According to r2SCAN+U, CsMnZrF7 (space group Cmcm) (remark: has imaginary modes; without LO-TO splitting) has a highest optical phonon frequency at Γ of 568 cm-1.
According to r²SCAN, Ag2MgGaF7 (space group Imma) (remark: has imaginary modes; without LO-TO splitting) has a highest optical phonon frequency at Γ of 583 cm-1.
According to r2SCAN+rVV10, Ga2Se2S (space group I4_1md) (remark: without LO-TO splitting) has a highest optical phonon frequency at Γ of 380 cm-1.
According to PBEsol+U, Ba5Ru2O10 (space group P6_3/mmc) (remark: has imaginary modes; without LO-TO splitting) has a highest optical phonon frequency at Γ of 728 cm-1.
According to r²SCAN, AgGa5S8 (space group P-42m) (remark: without LO-TO splitting) has a highest optical phonon frequency at Γ of 392 cm-1.
According to r²SCAN, BaAg4Se3 (space group Cmcm) (remark: without LO-TO splitting) has a highest optical phonon frequency at Γ of 184 cm-1.
At the r2SCAN+U level, Cs2VF6 (space group Immm) (remark: without LO-TO splitting) shows a highest optical phonon frequency at Γ of 598 cm-1.
According to r2SCAN+rVV10, TlNdSe2 (space group R-3m) (remark: without LO-TO splitting) has a highest optical phonon frequency at Γ of 161 cm-1.
According to r2SCAN+U, BaEr2NiO5 (space group Immm) (remark: without LO-TO splitting) has a highest optical phonon frequency at Γ of 796 cm-1.
At the r2SCAN+rVV10 level, AsP (space group R-3m) (remark: without LO-TO splitting) shows a highest optical phonon frequency at Γ of 381 cm-1.
At the r2SCAN+rVV10 level, C2H8Br3CuNO (space group P-1) (remark: without LO-TO splitting) shows a highest optical phonon frequency at Γ of 3514 cm-1.
At the r²SCAN level, TlCuHfSe3 (space group Cmcm) (remark: without LO-TO splitting) shows a highest optical phonon frequency at Γ of 213 cm-1.
According to r2SCAN+rVV10, BaTeS2 (space group Imm2) (remark: without LO-TO splitting) has a highest optical phonon frequency at Γ of 355 cm-1.
At the r²SCAN level, RbPt(SO4)2 (space group P-1) (remark: without LO-TO splitting) shows a highest optical phonon frequency at Γ of 1298 cm-1.
According to r²SCAN, B2 ScAg (space group Pm-3m) (remark: without LO-TO splitting) has a highest optical phonon frequency at Γ of 164 cm-1.
At the r²SCAN level, Ca2CuZn2P3 (space group P63/mmc) (remark: without LO-TO splitting) shows a highest optical phonon frequency at Γ of 323 cm-1.